{"compound": "CaMnSi2O6", "space_group": "C2/c", "method": "r²SCAN+U", "calculated minimum direct band gap [eV]": 3.90}
{"compound": "CeYAsO2", "space_group": "I4mm", "method": "r2SCAN", "calculated minimum direct band gap [eV]": 0.37}